NaBiSe2 in P4/mmm / DFT (PBE) / theoretical E_g: 0.0 eV
WTiO4 in Cmmm, 2 GPa / PET-OMAD-S (machine-learned potential) / volume per atom: 11 Å^3/atom
TiPtSe2Te2 in P3m1, -0.75% equibiaxial strain in (0001) / PBE+D3(BJ) (remark: doubtful: the average over energy may be far from the value at the Fermi level itself, and can even change the other way) / DOS near E_F (about ±0.4 eV): 0.411 states/eV per atom
Ba2NbTiO6 in P4/mmm, +2% equibiaxial strain in (110) / DFT (LDA) / volume per atom: 13 Å^3/atom
ScAlNb2O8 in C222, +3.6% equibiaxial strain in (010) / DFT (r2SCAN) (remark: doubtful) / electron effective mass: 0.54 m0
beta-In2Se3 in R-3m / DFT (PBE) / DOS near E_F (about ±0.2 eV): 0.060 states/eV per atom
wurtzite MgTe in P6_3mc, (0001) biaxial strain, ε_∥ = +1.5%, ε_⊥ = 0 / HSE06@PBE / theoretical E_g: 2.9 eV [expt.: unstrained MgTe (β, wurtzite, P63mc): band gap 3.49 eV (direct)]
Hf3Ge3N8 in R-3m / DFT (PBE) / volume per atom: 12 Å^3/atom
TaWN2 in Cm, -0.8% equibiaxial strain in (001) / DFT (r2SCAN) / cell length a: 16.75 Å / unit cell dimension b: 3.085 Å / c-axis length: 5.636 Å / calculated density: 13.44 g cm⁻³ / mean NN distance: 2.010 Å / min. Ta–1NN distance: 1.991 Å
TiNbN2 in R-3m / WC / DOS near E_F (about ±0.2 eV): 0.430 states/eV per atom / Fermi-surface average of v_F: 7.137 10⁵ m/s
Cs2PbSnCl6 in P4/m / AM05 / theoretical minimum direct band gap: 1.388 eV
NbCo2 in Fd-3m / DFT (PBE) / DOS near E_F (about ±0.2 eV): 1.555 states/eV per atom